At the RPBE level, the (1 0 0) face of InNi4Ho in No. 216 shows a DFT-RPBE adsorption energy Ead of molecularly adsorbed NH3 of -0.77 eV.
According to RPBE, the (1 0 0) face of CoCaSi2 in No. 11 has a DFT-RPBE adsorption energy Ead of molecularly adsorbed NH3 of -0.63 eV.